Q: What does r²SCAN ΔSCF give for an In atom (with a share of the trapped electrons; neighbours O at 2.10, 2.12 and 2.15 Å; nearest metal Ga at 2.60 Å; 4.62 Å from the defect) at interstitial H (charge -1; as a hydroxyl; nearest metals Ga at 2.5 Å, In at 2.6 Å, In at 2.8 Å, In at 2.8 Å and In at 3.1 Å) in reduced-density amorphous InGaZnO$_4$ (ρ = 5.24 g cm⁻³) (remark: not checked against measurements; a learned potential made the glass; metals trap two of the electrons, and in HSE06 such forms are almost never as stable as charge +1; without the cell's charged background, about 0.2 eV higher per unit of positive charge)?
A: The E$_B$(In 3d) − ⟨E$_B$(In 3d, defect-free film)⟩ is -0.10 eV.